ordered Al0.5Ga0.5P0.75As0.25 (space group #38) was studied in HSE03 (remark: doubtful: it includes the strain energy of another functional's geometry), where its enthalpy of mixing ΔH_mix from the Amm2 end members Ga4P3As and Al4P3As equals 2.256 meV per atom.
Within PBE, ordered Al0.75Ga0.25P0.75As0.25 (space group #38) is found to have an enthalpy of mixing ΔH_mix from the Amm2 end members Ga4P3As and Al4P3As of -2.927 meV per atom.